Simulation summary

formula  symmetry  case  functional  ionization potential [eV]
monoclinic K2SrCd2O4 (010) surface  No. 12  5.6 Å film  PBEsol  3.9
tetragonal YScIn2N4 (110) surface  No. 99  11.7 Å film  r2SCAN+SOC  4.0
CsO4Br  I41/amd  (001) surface, 7.4 Å film  r2SCAN+D3(BJ)  7.6
In2AlAsSb2  I-4m2  (100) surface, 8.8 Å film  HSE06  5.1